{"compound": "CH4(ads) on clean Ru(0001)", "system": "molecular adsorption, coverage 0.99 nm⁻²", "method": "rev-vdW-DF2", "remark": "the same calculation in r2SCAN+rVV10 missed its lab check", "ΔE_ads (negative means binding) [eV]": -0.12}
{"compound": "reaction cyclo[C(CH2CH3)CH2CH2CHCH]* → EtCpH* + H* on Ru/Si-terminated CsCl-type RuSi(110)", "system": "EtCpH: 1-ethylcyclopentadiene", "method": "r2SCAN+rVV10//rev-vdW-DF2", "remark": "not checked against measurements", "surface reaction energy ΔE, each adsorbate in its own cell [eV]": -0.04}
{"compound": "gaseous GaMe2(NC4H8)⁻", "system": "doublet, anion of: dimethyl(pyrrolidino)gallium", "method": "ωB97X-D3(BJ)", "remark": "the ion is at best metastable", "E_ZPE [eV]": 5.135}
{"compound": "Cr single atom on a free-standing 1H-WS2 monolayer with a single O-for-S substitution in the top S layer", "system": "adsorption site on approach from below", "method": "r2SCAN+rVV10", "Bader charge of Cr [e]": 0.60, "m_Hirshfeld(Cr) [μ_B]": 4.85, "total magnetization [μ_B]": 6, "d_min(Cr–S) [Å]": 2.48, "d_min(Cr–W) [Å]": 3.22}
{"compound": "elementary step CCCHO* + O* → CCCO* + OH* on Cu(111)", "method": "rev-vdW-DF2", "remark": "this method missed its lab check", "barrier height from the separately adsorbed reactants [eV]": 0.82}
{"compound": "dissociation of adsorbed WO2F2 into adsorbed WOF2 and O on W(110)", "method": "rev-vdW-DF2", "remark": "this method puts whole depositions too far uphill", "surface reaction energy ΔE, each adsorbate in its own cell [eV]": -0.53}
{"compound": "clean Si(111)-2×2 with adatoms", "system": "band of the symmetric Si-H stretch of SiH3 bonded to Si (2 modes per cell) at the reacting site after the step Si2H6(g) → SiH3* + SiH3* (at an adatom and the nearest rest atom (bare Si and bare Si)), in-plane cell area of 1.5 nm²", "method": "r2SCAN+rVV10", "remark": "not checked against measurements; this method's intensities are noisy on Si and Ge, and weak ones by twofold or more; the product may have lower forms", "absolute IR intensity A per cell (E-field perpendicular to the surface) [km/mol]": 52}
{"compound": "GaN (wurtzite), Gd content 8.33% of cation sites", "system": "(0001) film, equibiaxial strain -3%, one SQS realization (Ga44Gd4N48), single polarization domain", "method": "LDA", "remark": "not checked against measurements", "e33 [C/m²]": 0.55, "e31 [C/m²]": -0.71, "e15 [C/m²]": -0.51, "e31,f piezoelectric coefficient of a substrate-clamped film [C/m²]": -0.89}
{"compound": "bare NiAl(110)", "system": "surface Al atom (bonded to 6 Ni and 4 Al, and to Cl of the adsorbate; 0.1 Å above the adsorbate-free surface's top heavy atom; one of 2 alike) beside reacted SiCl4 (split into Cl3Si (on Al and Ni) and Cl (on Al and Ni)), coverage 1.08 per nm²", "method": "r2SCAN ΔSCF on r2SCAN+rVV10 geometries", "remark": "its lab check passed, but had no case like this; other products may be lower", "XPS chemical shift of Al 2p3/2 from the substrate component [eV]": 0.40, "Al 2p3/2 BE shift from the substrate line (initial-state part only) [eV]": 0.60, "relaxation contribution to the Al 2p3/2 chemical shift with respect to the substrate peak [eV]": -0.20}
{"compound": "amorphous InGaZnO4 quenched at 3 K/ps", "system": "In atom (with a share of the trapped electrons; neighbours O at 2.13, 2.15, 2.19 and 2.33 Å; nearest metal Ga at 2.73 Å; 4.96 Å from the defect) at an O vacancy holding one H (charge -1; as H on metal; the missing O was bonded to 3 Ga; nearest metals Ga at 1.9 Å, Ga at 2.4 Å, Ga at 2.5 Å, Ga at 2.7 Å and Zn at 3.4 Å)", "method": "HSE06 on r2SCAN geometries", "remark": "such values missed their lab check, which had only other elements; a learned potential made the glass; it may ionize in a larger cell; metals trap two of the electrons, and in HSE06 such forms are almost never as stable as charge +1; the sign means little, as η is near 1", "¹¹⁵In NQCC (C_Q) [MHz]": 149, "electric-field-gradient (EFG) asymmetry η": 0.96}
{"compound": "Au", "space_group": "Fm-3m", "system": "Os on Au's site at the coherent twin boundary on (111)", "method": "PBEsol on r2SCAN geometries", "remark": "not checked against measurements; this method finds another magnetic state", "E_seg at the site nearest the fault plane, negative for binding [eV]": 0.088, "segregation energy at the lowest-energy site near the fault (negative = bound) [eV]": 0.065}
{"compound": "Al3Lu", "space_group": "Pm-3m", "system": "Al vacancy", "method": "RPBE + defect scattering theory", "remark": "not checked against measurements", "dilute-limit defect resistivity per at.% [μΩ cm per at.%]": 11.4}
{"compound": "Cr/h-BN free-standing monolayer with a pentagon-heptagon grain boundary, tilt angle 21.8°, homoelemental B-B bonds (one Cr atom)", "method": "rev-vdW-DF2 on r2SCAN+rVV10 geometries", "remark": "the same calculation in r2SCAN+rVV10 missed its lab check", "E_sheet + E_free atom − E_sheet+atom at the most stable site [eV]": 0.68, "relative energy of the permeation transition state (reference: isolated atom) [eV]": 1.60, "energy at the most stable site relative to an adatom on the pristine sheet [eV]": -0.43, "transition-state energy for passing through the sheet, relative to an adatom on the pristine sheet [eV]": 1.84}
{"compound": "(001) CuCl2", "system": "reaction Cu* + 2 Cl* + Hhfac(g) → Cu vacancy + CuCl(hfac)(g) + HCl(g) at a top Cu atom (originally bonded to 4 Cl), surface area of 1.67 nm² per cell", "method": "RPBE//r2SCAN+rVV10", "remark": "r2SCAN+rVV10 missed its lab check on which materials etch; a lower magnetic state may exist; its electronic state is in doubt", "ΔE_rxn per atom removed (overall reaction) [eV]": 1.21}
{"compound": "TiAl3", "space_group": "I4/mmm", "system": "Ga migration by the vacancy mechanism, on Al's site, paired with a vacancy of Al", "method": "optB86b-vdW on r2SCAN geometries", "remark": "not checked against measurements; a lower resting form in this method isn't counted", "binding energy of the solute–vacancy pair (positive values mean binding) [eV]": 0.01}
{"compound": "reaction Os(OH)4⁺(g) → Os(OH)3(g) + OH⁺(g)", "method": "ωB97M-V//ωB97X-D3(BJ)", "remark": "not checked against measurements", "energy change on dissociation at 0 K [eV]": 7.80}
{"compound": "non-crystalline HfO2 with 6.7 surface OH groups per square nanometer", "system": "reaction O-H* + MoO2Cl2 → O-MoO2Cl* + HCl at a full inhibitor layer of butylphosphonic acid (bound by BuPO3H2 + OH* → PC4H10O3* + H2O; 3.3 per nm²), A = 1.19 nm² per cell", "method": "optB88-vdW//r2SCAN+rVV10", "remark": "not checked against measurements; one patch of a glass that a learned potential made", "saddle-point energy relative to the isolated reactants [eV]": 0.10, "energy barrier with respect to the adsorbed state [eV]": 0.87, "ΔE_TS = E_TS(with inhibitor) − E_TS(without inhibitor), best site on each surface [eV]": 1.07, "E(adsorbed products) − E(separated reactants) [eV]": -0.05, "overall energy change of reaction from isolated reactants to isolated products [eV]": 0.05}
{"compound": "amorphous In-Ga-Zn oxide (In:Ga:Zn = 2:2:1)", "system": "Zn atom (bonded to 4 O; 3.03 Å from the defect) at interstitial H (charge -1; as a hydroxyl; nearest metals In at 2.5 Å, Zn at 2.5 Å, In at 2.9 Å, Zn at 3.0 Å and In at 3.2 Å)", "method": "r²SCAN", "remark": "such values missed their lab check; a learned potential made the glass; metals trap two of the electrons, and in HSE06 such forms are almost never as stable as charge +1; includes a lasting rearrangement of the glass", "⁶⁷Zn NQCC (C_Q) [MHz]": 10.7, "electric-field-gradient (EFG) asymmetry η": 0.28}
{"compound": "argutite (GeO2)", "system": "Y atom occupying a Ge lattice site, lowest-energy structure taken separately for each charge", "method": "HSE06", "remark": "not checked against measurements", "minimum principal component of the elastic dipole tensor, charge state -1, Fermi level at the valence band maximum (positive for expansion) [eV]": 15.4, "middle principal elastic dipole moment at charge -1, Fermi level at VBM (sign convention: positive expands the crystal) [eV]": 31.8, "P_max(q = -1, E_F = E_VBM), largest eigenvalue of the elastic dipole tensor (positive = expansion) [eV]": 34.3}
{"compound": "gaseous iPr⁻", "system": "singlet, anion of: isopropyl radical", "method": "ωB97X-D3(BJ)", "remark": "more diffuse functions might bind the anion more; the ion is at best metastable", "Hirshfeld charge q(CH3) per group [e]": -0.25, "stockholder (Hirshfeld) charge on the CH group [e]": -0.50}
{"compound": "zincblende GaAs", "space_group": "F-43m", "system": "H interstitial paired with a Be atom occupying a Ga lattice site, charge 0, C3v symmetry, local vibrational mode: the highest of 4, mainly a stretch of As-H", "method": "r²SCAN", "mode kinetic energy fraction on the defect H": 0.99, "angle between ⟨111⟩ and the displacement of the defect H atom [deg]": 0}
{"compound": "amorphous Al2O3 with 7.2 OH per nm²", "system": "C atom (bonded to 4 C) of intact adsorbed tBuCOOH, coverage 0.90 per nm²", "method": "r2SCAN+rVV10", "remark": "one small patch, and a learned potential made the glass; the surface is metastable, as it has a lower form", "shortest C–C bond [Å]": 1.51, "largest bond length d(C–C) [Å]": 1.54, "height h above the top non-H atom of the adsorbate-free slab [Å]": 2.0}
{"compound": "non-crystalline SiO2 carrying 4.1 OH per nm² of surface", "system": "N atom (in C11H24N3Zr; bonded to 2 C and Zr; N-C 1.44 Å, N-Zr 2.08 Å) of reacted ZrCp(NMe2)3 (turned into C11H24N3Zr (with H from the slab, on O)), areal coverage of 0.69 per square nanometer", "method": "PBEsol ΔSCF on r2SCAN+rVV10 geometries", "remark": "not checked against measurements; one small patch, and a learned potential made the glass; the surface is metastable, as it has a lower form; other products may be lower", "ΔE_B(N 1s) vs. gas-phase CpZr[N(CH3)2]3 (N bonded to 2 C and Zr) [eV]": -0.56}
{"compound": "short-circuited MoN(0001)/GaN(0001)/MoN(0001) capacitor with a wurtzite film and N-terminated electrodes", "system": "8 cation layers, NiAs-type MoN pseudomorphic to the film, single ferroelectric domain, abrupt junctions", "method": "r2SCAN+rVV10", "remark": "not checked against measurements; an electrode reconstructed; carriers spilled into the film in r2SCAN+rVV10, so barriers and fields reflect a pinned band edge, not the interface", "polarisation perpendicular to the film for its central atomic structure at E = 0, relative to the h-BN-like layered phase [μC cm⁻²]": 139.2, "electric flux density D at mid-thickness of the film [μC cm⁻²]": 146.1}